Q: What does DFT (PBEsol) give for cubic Li$_8$SeO$_3$ (Pm-3m, no. 221)?
A: The calculated density is 2.454 g/cm³, the mean nearest-neighbour (NN) spacing is 2.127 Å, the a-axis length is 4.980 Å, the average distance d$_{avg}$ from O to the 8 nearest atoms is 2.110 Å and the average distance d$_{avg}$ from Se to the 8 nearest atoms is 2.311 Å.

Task: estimate the DFT (PBE) result for rhombohedral BAlN$_2$ (R-3m, no. 166).
Answer: theoretical VBM–CBM gap 2.68 eV